DFT results

crystal & case & theory & remark & result \\
\hline
gaseous FeI & name: iron monoiodide & ωB97X-D3(BJ) & a ground state's spin is unsure & Fe-I distance 2.521 Å \\
gaseous FeI2(CO)2 & name: dicarbonyldiiodoiron & ωB97X-D3(BJ) & a ground state's spin is unsure & Fe-I distance (center to ligand) 2.496 Å; Fe-C distance (center to ligand) 2.124 Å; C-Fe-C angle 100 degrees; smallest C-Fe-I angle 102 degrees; largest C-Fe-I angle 103 degrees; I-Fe-I angle 140 degrees \\